Simulation summary

CoVO4 (C2/m, #12), (001) facet, 17.8 Å thick film by DFT (PBEsol) -> ionisation energy 5.77 eV
SrAu2AgGe (Imm2, #44) by r2SCAN meta-GGA -> unit cell dimension a 4.470 Å, cell length b 4.553 Å, c lattice constant 10.88 Å, mass density 9.925 g/cm³, mean nearest-neighbour distance 2.701 Å, separation of the closest pair of atoms 2.497 Å